Calculated properties

- aqueous cleavage of the Si-O bond of Si(OH)3-OCH3 (a cluster model of deposited SiO2) by water, extra explicit H2O: 3, medium: pure water, path: associative, not the lowest found: ωB97M-V/SMD//B3LYP-D4 (remark: this method missed its lab check) Gibbs energy barrier at 25 °C (largest rise from the reactants or any minimum reached first) 90.5 kJ/mol
- bare ruthenium(0001) versus amorphous Al2O3, OH coverage 7.2 nm⁻², initial uptake of tricarbonyl(2,3-dimethylbutadiene)ruthenium with no inhibitor, at 10 Pa precursor: transition-state theory on rev-vdW-DF2//r2SCAN+rVV10 (no better than guessing on published processes) (remark: this method missed its lab check on sticking probabilities; first steps on ideal surfaces, not a film's selectivity; one patch of a glass that a learned potential made; the limits are for a further step that takes 1 s or no time; the slab has a lower form; this approach missed its lab check on selectivity; uptake on Ru(0001) may be too high) lower limit of log10 of the uptake rate on Ru(0001) over that on Al2O3 (150 °C) 11.4, lower limit of log10 of the uptake rate on Ru(0001) over that on Al2O3 (250 °C) 10.3, lower limit of log10 of the uptake rate on Ru(0001) over that on Al2O3 (350 °C) 9.5, upper limit of log10 of the uptake rate on Ru(0001) over that on Al2O3 (150 °C) 15.8, upper limit of log10 of the uptake rate on Ru(0001) over that on Al2O3 (250 °C) 13.8, upper limit of log10 of the uptake rate on Ru(0001) over that on Al2O3 (350 °C) 12.5
- low-density a-InGaZnO4 (ρ = 5.24 g/cm³), O atom (bonded to 1 In, 1 Ga and 1 Zn; 3.06 Å from the defect) at an O vacancy holding one H (charge -1; as H on metal; the missing O was bonded to 2 Ga and 2 Zn; nearest metals Ga at 1.8 Å, Zn at 2.5 Å, Ga at 2.9 Å, In at 3.3 Å and Zn at 3.5 Å): r2SCAN meta-GGA (remark: not checked against measurements; a learned potential made the glass; it may ionize in a larger cell; metals trap two of the electrons, and in HSE06 such forms are almost never as stable as charge +1; includes a lasting rearrangement of the glass; without the cell's charged background, about 0.2 eV higher per unit of positive charge; with the core hole its sign may differ) initial-state O 1s binding-energy shift (relative to its element's mean in the defect-free film) 0.19 eV, initial-state O 1s binding-energy shift (relative to the same atom without the defect) -0.06 eV
- OH- and NH-terminated β-Si3N4(0001) (6.0 OH/nm², 6.0 NH/nm²), reaction N-H* + Hf(OiPr)4 → N-Hf(OiPr)3* + iPrOH (Hf(OiPr)4 = tetraisopropoxohafnium), supercell area 1.50 nm², p_gas = 10 Pa: transition-state theory on HSE06-D3(BJ)//r2SCAN+rVV10 (remark: r2SCAN+rVV10 missed its lab check on sticking probabilities; a lower path may exist; the slab has a lower form; with estimated vibrations) log10 of the net rate per site in s⁻¹, ignoring competing reactions (150 °C) -0.6, log10 of the net rate per site in s⁻¹, ignoring competing reactions (250 °C) -0.5, log10 of the net rate per site in s⁻¹, ignoring competing reactions (350 °C) -1.2, log10 of the net rate per site in s⁻¹, ignoring competing reactions (450 °C) -1.7
- Rh substituting for Ti in amorphous TiB2, site average: r2SCAN meta-GGA (remark: not checked against measurements; a learned potential made the glass) substitution energy (against bulk Rh and bulk Ti) 1.21 eV
- cyclo[CH(SiI3)CHCHCHCH] adsorbate on C54-structured TiSi2(111) with Si termination: r2SCAN+rVV10//rev-vdW-DF2 (remark: the same calculation in rev-vdW-DF2 missed its lab check) adsorption energy (negative if bound) -0.98 eV, formation energy (against HI(g), SiH4(g), CH4(g) and H2(g)) 3.51 eV
- HfO2 (amorphous, 6.7 surface OH per nm²), Cl atom (in Cl2HHfO; bonded to Hf; one of 2 alike) of the adsorbed product of the step O-HfCl3* + H2O → O-HfCl2(OH)* + HCl (earlier: HfCl4 binds at O-H and loses Cl as HCl), coverage 0.84 × 10¹⁴ cm⁻²: r2SCAN ΔSCF on r2SCAN+rVV10 geometries (remark: its lab check passed, but had no case like this; one small patch, and a learned potential made the glass; the product may have lower forms) core-level Cl 2p3/2 binding energy (from the vacuum level of the adsorbate-free surface, calibrated to one measured line) 203.31 eV
- P at the Σ5 symmetric tilt grain boundary on the (310) plane with [001] tilt axis in fcc Cu, 1 solute atom per 0.81 nm²: RPBE (remark: only its sign in r2SCAN was checked against measurements) Rice-Wang change in the work of separation per solute atom (negative if embrittling) (solute at its most stable site on either fracture surface) -0.70 eV
- gas-phase dissociative electron attachment e⁻ + BH2(OiPr) → BH2⁻ + OiPr: ωB97M-V//ωB97X-D3(BJ) (remark: not checked against measurements; a ground state's spin is unsure) thermochemical threshold energy at 0 K 5.82 eV
- amorphous In-Ga oxide (In:Ga = 3:1), In atom (bonded to 5 O; 2.63 Å from the defect) at an O vacancy (charge +2; the missing O was bonded to 3 In; nearest metals In at 2.3 Å, In at 2.5 Å, In at 2.6 Å, In at 2.6 Å and Ga at 3.5 Å): HSE06 on r2SCAN geometries (remark: such values missed their lab check, which had only other elements; a learned potential made the glass) quadrupole coupling C_Q of ¹¹⁵In 298 MHz
- reaction Ni(CH2CHCH2)Cp(g) + 13/5 Al(C2H5)3(g) → NiAl(s) + 8/5 Al(C2H5)2Cp(g) + 23/5 C2H4(g) + 33/10 H2(g): CCSD(T) with measured sublimation enthalpies and rev-vdW-DF2's formation energy of the solid reaction enthalpy at 298 K 1.85 eV
- bare Mo(110), C atom (bonded to 3 H and Si; one of 3 alike) of intact adsorbed SiMe3(OEt), coverage 0.89 per nm²: r2SCAN ΔSCF on r2SCAN+rVV10 geometries (remark: its lab check passed, but had no case like this; the hole is probably overscreened in this small cell; a charge-transfer final state, so the main line may lie higher) core-level C 1s binding energy (from the Fermi level, calibrated to one measured line) 285.46 eV
- intermediate in the aqueous cleavage of the Si-F bond of SiH2(SiH3)-F (a cluster model of silicon after a halogen's etch) by acid hydrolysis with H3O⁺, 3 further explicit waters, etchant at 1 mol/L, associative path; at this point: adduct: ωB97M-V/SMD//B3LYP-D4 Si-F Wiberg bond order (bond to the leaving group) 0.53, intrinsic atomic orbital charge on the central Si 0.90 e, intrinsic atomic orbital charge on the leaving F -0.64 e, Si-O Wiberg bond order (new bond) 0.18
- Ag in place of one Mo atom 0.6 Å below the Si-terminated Mo3Si(110) surface: RPBE on rescaled rev-vdW-DF2 geometries (remark: the same calculation in rev-vdW-DF2 missed its lab check on pure metals) substitution energy (Ag taken from solid Ag, Mo returned to solid Mo) 0.81 eV, segregation energy (from the like site 4.1 Å deep, negative if this site is favored) -2.00 eV
- otherwise H-terminated 4H-SiC(0001) with bilayer steps, reaction SiH2(g) + CH3* → CH2(SiH3)* (insertion in a surface bond) at a surface C atom at a step's edge, H adsorbed on a neighbouring C atom, 2.62 nm² slab cell: ωB97M-V//r2SCAN+rVV10 (remark: not checked against measurements; a structure isn't fully relaxed) adsorption energy before reaction (negative if bound) -0.63 eV, reaction energy (from the separated reactants to the product) -2.25 eV
- gaseous Ge(CH2tBu)Cl3, name: trichloro(neopentyl)germane: ωB97M-V//ωB97X-D3(BJ) C 2p share of the orbital emptied by vertical ionization 48 %, Cl 3p share of the orbital emptied by vertical ionization 37 %, H 1s share of the orbital emptied by vertical ionization 6 %, root-mean-square radius of the orbital emptied by vertical ionization 2.5 Å
- Pd_Mo defect in a free-standing 2H-MoSe2 monolayer: HSE06 hybrid DFT (remark: the defect holds the carrier little better than the perfect sheet does; such values missed their lab check) transition level above valence band (-1/-2) 2.14 eV, transition level below conduction band (-1/-2) -0.16 eV, transition level relative to the vacuum level (-1/-2) -3.58 eV
- clean AlN(10-10) surface, etch step CH2F2(g) → CH2 (on 1 N) + 2 F (each on 1 Al) (CH2F2 breaking its C-F bond), lateral cell size: 0.93 nm²: rev-vdW-DF2//r2SCAN+rVV10 (remark: not checked against measurements) adsorption energy before reaction (negative if bound) -0.82 eV, reaction energy (from the separated reactants to the product) -5.34 eV
- periclase (magnesium monoxide), interstitial Ga diffusion, path: the lowest for long-range travel, charge +1: r2SCAN meta-GGA (remark: a rival form or path lies close; not checked against measurements) migration barrier at a hydrostatic volume change of -1.5% 1.400 eV, migration barrier at a hydrostatic volume change of +1.5% 1.309 eV, migration barrier at -2% biaxial strain in the (001) plane in the most favourable orientation 1.227 eV, migration barrier at +2% biaxial strain in the (001) plane in the most favourable orientation 0.980 eV, migration barrier at -1% strain under uniaxial stress along [110] in the most favourable orientation 1.379 eV, migration barrier at +1% strain under uniaxial stress along [110] in the most favourable orientation 1.251 eV
- clean Pt(111) surface, reaction Hf(NMe2)4 → Hf(NMe2)3* + NMe2* (Hf(NMe2)4 = tetrakis(dimethylamido)hafnium) at a full inhibitor layer of 3-hexyne (bound by hexyne → C6H9* + ½ H2; 3.0 per nm²), less one molecule per cell,, 1.67 nm² periodic slab model: rev-vdW-DF2//r2SCAN+rVV10 (remark: not checked against measurements; an unconfirmed saddle) transition-state energy (relative to the separated reactants) 0.98 eV, activation barrier (from the adsorbed state) 1.88 eV, shift of the transition-state energy by the inhibitor (inhibited less uninhibited surface, each at its best site) 3.54 eV
- gaseous TiOCl, name: chlorooxotitanium: ωB97M-V//ωB97X-D3(BJ) (remark: not checked against measurements; unsure, as CCSD(T) disagrees) vertical ionization energy 8.79 eV
- MoF6* + SiI3* -> MoF5* + SiFI3* on Si-terminated tetragonal MoSi2 (112): optB88-vdW//rev-vdW-DF2 (remark: this method puts whole depositions too far uphill; an adsorbate has partly split) reaction energy (each species adsorbed separately) -0.83 eV
- Ga at the Σ5 (310)[001] symmetric tilt grain boundary in fcc Ag, one solute atom per 1.07 nm²: RPBE (remark: only its sign in r2SCAN was checked against measurements) Rice-Wang change in the work of separation per solute atom (negative if embrittling) (solute left where the cleavage finds it) 0.12 eV
- gaseous MnI, name: manganese monoiodide: r2SCAN-D4//ωB97X-D3(BJ) (remark: not checked against measurements; probably a little low, as the bonds to iodine come out too short) vertical electron affinity 1.17 eV, anion vertical detachment energy 1.47 eV